Computed values

Calculations on PbSi3Ge8 (P1, No. 1) with AM05 (remark: doubtful: it includes the strain energy of another functional's geometry) yield a ΔEf of 0.09 eV/atom. With LDA, we obtain for Nb2MoS5Se (Cm, No. 8) (remark: doubtful: it includes the strain energy of another functional's geometry) a ΔEf of -1.28 eV/atom. Calculations on GaAl2P2Sb (I-4m2, No. 119) with PBEsol yield a ΔEf of -0.30 eV/atom. Calculations on Ag3Co3Se5S (Cm) with r2SCAN yield a ΔEf of -0.28 eV/atom. With SevenNet-l3i5 (machine-learned potential), we obtain for MgAg2SnS4 (I-42m, No. 121) a ΔEf of -0.54 eV/atom. Calculations on Ti2GaB6 (R-3m) with RPA@PBEsol (remark: doubtful: it includes the strain energy of another functional's geometry) yield a ΔEf of -0.49 eV/atom. Calculations on Al2GaB6 (R-3m) with WC yield a ΔEf of 0.09 eV/atom. Calculations on CsLiMgO2 (C2/m) with PBEsol+D3(BJ) (remark: doubtful: it includes the strain energy of another functional's geometry) yield a ΔEf of -2.08 eV/atom.